[DFT-HSE06] silicon monotelluride (SiTe) (space group P-3m1, no. 164), two-dimensional (2D) nanosheet, 4 layers: calculated bandgap = 0.00 eV [measured: bulk SiTe (amorphous): optical gap = 1.24 eV (mobility edge to mobility edge transition, pump-probe reflectivity)]
[DFT-r2SCAN] nickel monoaluminide (NiAl) (space group P3m1, no. 156): lattice parameter along the a axis = 2.714 Å, lattice constant c = 11.70 Å
[DFT (LDA)] PtAg2(10-11) surface (space group P-3m1, no. 164), 9.2 Å film: calculated bandgap = 0.00 eV
[DFT-HSE06] SrCa8Sb6 (space group R-3, no. 148), Sn at the Sb position (Sn_Sb), 1 in 12: calculated largest spacing between adjacent energy levels near the Fermi level = 0.667 eV, calculated E_gap (HOMO-LUMO) = 0.000 eV
[DFT-PBEsol] orthorhombic europous iodide (space group Pbca, no. 61), neutral Eu vacancy defect (Vac_Eu), 24-atom cell, I-rich: defect formation energy = -1.93 eV
[HSE12+SOC] HfZrPtSe6 (space group Cm): calculated bandgap = 1.32 eV
[DFT (LDA)] ScBi3Se4TeS (space group Cm) (remark: doubtful: it includes the strain energy of another functional's geometry): ΔH_f = -0.62 eV atom⁻¹
[r2SCAN+SOC] TaNbNi2Al4 (space group Cm), Zr substituting for Ta, 1 in 4: D(E) averaged from about 0.4 eV below to about 0.4 eV above E_F = 0.610 states/eV per atom
[DFT-PBEsol] Sc2In3 (space group P4/m), neutral In vacancy (next to 8 In and 4 Sc), 30-atom cell: D(E) averaged from about 0.4 eV below to about 0.4 eV above E_F = 0.708 states/eV per atom
[DFT-r2SCAN] Sr2Cu4GaSn3 (space group P-4m2, no. 115), neutral Xe in an interstitial position (Xe_i), 30-atom cell: D(E) averaged from about 0.4 eV below to about 0.4 eV above E_F = 0.335 states/eV per atom
[DFT-PBEsol] NaZnHgGaO4 (space group I-4): polycrystalline longitudinal sound velocity = 4.470 km/s, polycrystalline transverse sound velocity = 2.001 km/s, elastic Debye temperature θ_D = 281.1 K
[DFT-HSE06] BaSrSnTe3 (space group C2, no. 5): mean separation ⟨d⟩ between barium and its 6 closest neighbors = 3.427 Å, mean separation ⟨d⟩ between strontium and its 6 closest neighbors = 3.398 Å
[HISS] LiYS2(101) surface (space group I41/amd, no. 141), 9.7 Å film: calculated E_g (direct) = 4.004 eV
[DFT (LDA)] CuPd5AuSn (space group Amm2, no. 38) (remark: doubtful: it includes the strain energy of another functional's geometry): ΔH_f = -0.24 eV atom⁻¹
[WC] Pb5SSe4(110) surface (space group I4/m, no. 87), 13.6 Å film (remark: doubtful: it includes the strain energy of another functional's geometry): surface energy per unit area = 0.40 J/m²
[DFT-PBEsol] Sr3Pt4Ge2 (space group C2/m), (001) surface, 8.5 Å film: calculated bandgap = 0.00 eV